Simulation summary

crystal  system  theory  remark  width of a shear domain wall (Frenkel-Kontorova model) [nm]
a parallel bilayer of InSe sliding from AbbA BccB to AbbA CaaC stacking  under a vertical pressure of 1 GPa, sites lettered from the bottom, anions in capitals  LDA  the same calculation in r2SCAN+rVV10 missed its lab check  2.58
parallel BN bilayer along the Ab Bc → Ab Ca sliding path  biaxial strain of +4%, stacking sequence read from the bottom up, capital letters denote anions  r2SCAN+rVV10  this method missed its lab check  6.29
parallel H-MoTe<sub>2</sub> homobilayer along the lateral displacement pathway from AbA BcB to AbA CaC  out-of-plane pressure of 8 GPa, stacking labeled bottom to top, anions in uppercase  r2SCAN+rVV10  this method missed its lab check  1.70
stack of two identically oriented WSe<sub>2</sub> monolayers gliding from the AbA BcB to the AbA CaC arrangement  out-of-plane pressure of 4 GPa, stacking labeled bottom to top, anions in uppercase  rev-vdW-DF2  the same calculation in r2SCAN+rVV10 missed its lab check; sensitive to the choice of valence shells  2.55
antiparallel-stacked SnSe<sub>2</sub> bilayer (interlayer sliding, AbC AcB → AbC BaC)  stacking listed bottom to top, anions in uppercase  optB86b-vdW  the same calculation in r2SCAN+rVV10 missed its lab check; sensitive to the choice of valence shells  3.03
a parallel bilayer of MoS2 sliding from AbA BcB to AbA CaC stacking  under a vertical pressure of 4 GPa, sites lettered from the bottom, anions in capitals  optB86b-vdW  the same calculation in r2SCAN+rVV10 missed its lab check; sensitive to the choice of valence shells  2.49
antiparallel-stacked HfSe<sub>2</sub> bilayer (interlayer sliding, AbC AcB → AbC BaC)  stacking listed bottom to top, anions in uppercase  r2SCAN+rVV10  this method missed its lab check  4.70
stack of two identically oriented MoSe<sub>2</sub> monolayers gliding from the AbA BcB to the AbA CaC arrangement  stacking listed bottom to top, anions in uppercase  rev-vdW-DF2  the same calculation in r2SCAN+rVV10 missed its lab check; sensitive to the choice of valence shells  3.71
stack of two identically oriented WS<sub>2</sub> monolayers gliding from the AbA BcB to the AbA CaC arrangement  out-of-plane pressure of 8 GPa, stacking labeled bottom to top, anions in uppercase  rev-vdW-DF2  the same calculation in r2SCAN+rVV10 missed its lab check; sensitive to the choice of valence shells  2.14
antiparallel-stacked PtSe<sub>2</sub> bilayer (interlayer sliding, AbC AcB → AbC BaC)  out-of-plane pressure of 1 GPa, stacking labeled bottom to top, anions in uppercase  r2SCAN+rVV10  this method missed its lab check  2.64
bilayer of α-In2Se3-type Ga2S3 (fourfold side up) on α-In2Se3-type Ga2S3 (fourfold side down) sliding from AbBcA BaCcB to AbBcA CbAaC stacking  stacking listed bottom to top, anions in uppercase  rev-vdW-DF2  the same calculation in r2SCAN+rVV10 missed its lab check; sensitive to the choice of valence shells  3.85
antiparallel-stacked HfS<sub>2</sub> bilayer (interlayer sliding, AbC AcB → AbC BaC)  biaxial strain of +4%, stacking sequence read from the bottom up, capital letters denote anions  LDA  the same calculation in r2SCAN+rVV10 missed its lab check  4.78